## MgCoSiO4 in Pnma
r2SCAN+U results
rms displacement at 298 K (Mg, a): 0.068 Å
rms displacement at 298 K (Mg, b): 0.075 Å
rms displacement at 298 K (Mg, c): 0.074 Å
rms displacement at 298 K (Co, a): 0.079 Å
rms displacement at 298 K (Co, b): 0.068 Å
rms displacement at 298 K (Co, c): 0.064 Å

## CuAl2-type Ta2Ni in I4/mcm
r2SCAN results
rms displacement at 298 K (Ta, c): 0.062 Å
rms displacement at 298 K (Ta, perpendicular to c): 0.063 Å
rms displacement at 298 K (Ni, c): 0.055 Å
rms displacement at 298 K (Ni, perpendicular to c): 0.063 Å

## BaLaAgTe2S in Cmcm
r2SCAN+rVV10 results
rms displacement at 298 K (La, a): 0.085 Å
rms displacement at 298 K (La, b): 0.100 Å
rms displacement at 298 K (La, c): 0.090 Å
rms displacement at 298 K (Te, a): 0.101 Å
rms displacement at 298 K (Te, b): 0.097 Å
rms displacement at 298 K (Te, c): 0.102 Å

## Ca3Mo2O7 in Cc
r2SCAN+U results
rms displacement at 298 K (Ca, a): 0.077 Å
rms displacement at 298 K (Ca, b): 0.086 Å
rms displacement at 298 K (Ca, c): 0.084 Å
rms displacement at 298 K (Mo, a): 0.060 Å
rms displacement at 298 K (Mo, b): 0.056 Å
rms displacement at 298 K (Mo, c): 0.055 Å

## CaZn2TeO6 in R3
r2SCAN results
rms displacement at 298 K (O, c): 0.102 Å
rms displacement at 298 K (O, perpendicular to c): 0.088 Å

## In2HfO5 in Pnma, #62
r2SCAN results
rms displacement at 298 K (In, a): 0.079 Å
rms displacement at 298 K (In, b): 0.072 Å
rms displacement at 298 K (In, c): 0.077 Å
rms displacement at 298 K (Hf, a): 0.068 Å
rms displacement at 298 K (Hf, b): 0.051 Å
rms displacement at 298 K (Hf, c): 0.066 Å

## NaFeF3 in Cmcm, #63
r2SCAN+U results
rms displacement at 298 K (F, a): 0.108 Å
rms displacement at 298 K (F, b): 0.110 Å
rms displacement at 298 K (F, c): 0.117 Å

## Bi4MgO9 in P2/c
r2SCAN results
rms displacement at 298 K (O, a): 0.112 Å
rms displacement at 298 K (O, b): 0.092 Å
rms displacement at 298 K (O, c): 0.103 Å

## Na2Ho2B2TeO10 in P21/c
r2SCAN results
rms displacement at 298 K (B, a): 0.069 Å
rms displacement at 298 K (B, b): 0.079 Å
rms displacement at 298 K (B, c): 0.079 Å
rms displacement at 298 K (Te, a): 0.067 Å
rms displacement at 298 K (Te, b): 0.057 Å
rms displacement at 298 K (Te, c): 0.056 Å

## MnTi2O5 in C2/c, #15
r2SCAN+U results
rms displacement at 298 K (Mn, a): 0.091 Å
rms displacement at 298 K (Mn, b): 0.067 Å
rms displacement at 298 K (Mn, c): 0.084 Å
rms displacement at 298 K (Ti, a): 0.064 Å
rms displacement at 298 K (Ti, b): 0.068 Å
rms displacement at 298 K (Ti, c): 0.068 Å

## KSmHP3O10 in P-1, #2
r2SCAN results
rms displacement at 298 K (K, a): 0.137 Å
rms displacement at 298 K (K, b): 0.225 Å
rms displacement at 298 K (K, c): 0.147 Å
rms displacement at 298 K (Sm, a): 0.069 Å
rms displacement at 298 K (Sm, b): 0.081 Å
rms displacement at 298 K (Sm, c): 0.084 Å

## La2MgPtO6 in R-3, #148
r2SCAN results
rms displacement at 298 K (La, c): 0.082 Å
rms displacement at 298 K (La, perpendicular to c): 0.075 Å
rms displacement at 298 K (Mg, c): 0.068 Å
rms displacement at 298 K (Mg, perpendicular to c): 0.068 Å
rms displacement at 298 K (Pt, c): 0.052 Å
rms displacement at 298 K (Pt, perpendicular to c): 0.051 Å

## ErVO4 in I41/a
r2SCAN results
rms displacement at 298 K (Er, c): 0.062 Å
rms displacement at 298 K (Er, perpendicular to c): 0.065 Å
rms displacement at 298 K (V, c): 0.069 Å
rms displacement at 298 K (V, perpendicular to c): 0.058 Å
rms displacement at 298 K (O, c): 0.081 Å
rms displacement at 298 K (O, perpendicular to c): 0.081 Å

## GeTa2O6 in Cc, #9
r2SCAN results
rms displacement at 298 K (O, a): 0.080 Å
rms displacement at 298 K (O, b): 0.084 Å
rms displacement at 298 K (O, c): 0.079 Å

## SrZnCoF6 in P-31c, #163
r2SCAN+U results
rms displacement at 298 K (F, c): 0.140 Å
rms displacement at 298 K (F, perpendicular to c): 0.126 Å

## NbNiSi in Pnma, #62
r2SCAN results
rms displacement at 298 K (Si, a): 0.064 Å
rms displacement at 298 K (Si, b): 0.059 Å
rms displacement at 298 K (Si, c): 0.068 Å

## Na6MnSe4 in P6_3mc, #186
r2SCAN+rVV10 results
rms displacement at 298 K (Na, c): 0.170 Å
rms displacement at 298 K (Na, perpendicular to c): 0.160 Å
rms displacement at 298 K (Mn, c): 0.126 Å
rms displacement at 298 K (Mn, perpendicular to c): 0.117 Å
rms displacement at 298 K (Se, c): 0.137 Å
rms displacement at 298 K (Se, perpendicular to c): 0.129 Å

## Na3SnSi3O9F in C2/m, #12
r2SCAN results
rms displacement at 298 K (Na, a): 0.134 Å
rms displacement at 298 K (Na, b): 0.136 Å
rms displacement at 298 K (Na, c): 0.117 Å
rms displacement at 298 K (Sn, a): 0.067 Å
rms displacement at 298 K (Sn, b): 0.068 Å
rms displacement at 298 K (Sn, c): 0.066 Å

## CaMg14NiO16 in Pmmm, #47
r2SCAN+U results
rms displacement at 298 K (Ca, a): 0.051 Å
rms displacement at 298 K (Ca, b): 0.059 Å
rms displacement at 298 K (Ca, c): 0.058 Å
rms displacement at 298 K (Mg, a): 0.067 Å
rms displacement at 298 K (Mg, b): 0.065 Å
rms displacement at 298 K (Mg, c): 0.064 Å

## Ge2P2S6 in Pc, #7
r2SCAN+rVV10 results
rms displacement at 298 K (Ge, a): 0.136 Å
rms displacement at 298 K (Ge, b): 0.145 Å
rms displacement at 298 K (Ge, c): 0.134 Å
rms displacement at 298 K (P, a): 0.109 Å
rms displacement at 298 K (P, b): 0.115 Å
rms displacement at 298 K (P, c): 0.104 Å

## LuBiO4 in C2/c, #15
r2SCAN results
rms displacement at 298 K (Lu, a): 0.066 Å
rms displacement at 298 K (Lu, b): 0.067 Å
rms displacement at 298 K (Lu, c): 0.069 Å
rms displacement at 298 K (Bi, a): 0.061 Å
rms displacement at 298 K (Bi, b): 0.069 Å
rms displacement at 298 K (Bi, c): 0.057 Å

## NdAlGe2O7 in P2_1/c, #14
r2SCAN results
rms displacement at 298 K (Ge, a): 0.064 Å
rms displacement at 298 K (Ge, b): 0.054 Å
rms displacement at 298 K (Ge, c): 0.065 Å
rms displacement at 298 K (O, a): 0.091 Å
rms displacement at 298 K (O, b): 0.074 Å
rms displacement at 298 K (O, c): 0.087 Å

## Ag2ZnSiS4 in Pmn2_1, #31
r2SCAN results
rms displacement at 298 K (Si, a): 0.093 Å
rms displacement at 298 K (Si, b): 0.097 Å
rms displacement at 298 K (Si, c): 0.095 Å
rms displacement at 298 K (S, a): 0.113 Å
rms displacement at 298 K (S, b): 0.109 Å
rms displacement at 298 K (S, c): 0.109 Å

## NiAs-type CoSe in P63/mmc
r2SCAN results
rms displacement at 298 K (Co, c): 0.096 Å
rms displacement at 298 K (Co, perpendicular to c): 0.087 Å
rms displacement at 298 K (Se, c): 0.097 Å
rms displacement at 298 K (Se, perpendicular to c): 0.082 Å

## RbAuI3 in C2/m, #12
r2SCAN+rVV10 results
rms displacement at 298 K (Rb, a): 0.207 Å
rms displacement at 298 K (Rb, b): 0.249 Å
rms displacement at 298 K (Rb, c): 0.225 Å
rms displacement at 298 K (Au, a): 0.152 Å
rms displacement at 298 K (Au, b): 0.161 Å
rms displacement at 298 K (Au, c): 0.160 Å

## YIn3S6 in P2_1/m, #11
r2SCAN results
rms displacement at 298 K (S, a): 0.094 Å
rms displacement at 298 K (S, b): 0.095 Å
rms displacement at 298 K (S, c): 0.098 Å

## La2B8O15 in P2/c, #13
r2SCAN results
rms displacement at 298 K (La, a): 0.063 Å
rms displacement at 298 K (La, b): 0.071 Å
rms displacement at 298 K (La, c): 0.070 Å
rms displacement at 298 K (B, a): 0.059 Å
rms displacement at 298 K (B, b): 0.057 Å
rms displacement at 298 K (B, c): 0.061 Å

## BaLaAgSe2S in Cmcm, #63
r2SCAN+rVV10 results
rms displacement at 298 K (Ag, a): 0.123 Å
rms displacement at 298 K (Ag, b): 0.123 Å
rms displacement at 298 K (Ag, c): 0.107 Å
rms displacement at 298 K (Ba, a): 0.094 Å
rms displacement at 298 K (Ba, b): 0.101 Å
rms displacement at 298 K (Ba, c): 0.131 Å

## LiNb3O8 in P2_1/c, #14
r2SCAN results
rms displacement at 298 K (O, a): 0.082 Å
rms displacement at 298 K (O, b): 0.080 Å
rms displacement at 298 K (O, c): 0.082 Å

## Sr6FeIr2O12 in C2/m, #12
r2SCAN+U results
rms displacement at 298 K (Sr, a): 0.088 Å
rms displacement at 298 K (Sr, b): 0.088 Å
rms displacement at 298 K (Sr, c): 0.071 Å
rms displacement at 298 K (Fe, a): 0.060 Å
rms displacement at 298 K (Fe, b): 0.061 Å
rms displacement at 298 K (Fe, c): 0.070 Å

## ZrVP in Pnma, #62
r2SCAN results
rms displacement at 298 K (P, a): 0.060 Å
rms displacement at 298 K (P, b): 0.057 Å
rms displacement at 298 K (P, c): 0.065 Å

## Mn3AlB4 in Pmmm, #47
r2SCAN results
rms displacement at 298 K (B, a): 0.069 Å
rms displacement at 298 K (B, b): 0.057 Å
rms displacement at 298 K (B, c): 0.062 Å